1. a-InGaZnO₄ obtained at a quenching rate of 3 K ps⁻¹, In atom (bonded to 6 O; 2.74 Å from the defect) at interstitial H (charge +1; as a hydroxyl; nearest metals Zn at 2.3 Å, In at 2.7 Å, In at 2.7 Å, In at 2.8 Å and Zn at 3.0 Å): r2SCAN (remark: not checked against measurements; a learned potential made the glass; without the cell's charged background, about 0.2 eV higher per unit of positive charge; with the core hole its sign may differ) In 1s XPS binding energy shift (initial-state approximation) referenced to the mean of all In sites in the defect-free film -0.02 eV, In 1s binding energy shift in the initial-state approximation, relative to the same atom without the defect 0.19 eV